According to r2SCAN meta-GGA, Ta2RhPt (I4/mmm) has a tantalum 5d occupation number per atom of 4.0, an E_F-referenced center of mass of the occupied Ta 5d partial DOS of -2.67 eV, a rhodium 4d occupation number per atom of 8.2, an E_F-referenced center of mass of the occupied Rh 4d partial DOS of -3.11 eV, a platinum 5d occupation number per atom of 8.8 and an E_F-referenced center of mass of the occupied Pt 5d partial DOS of -4.36 eV.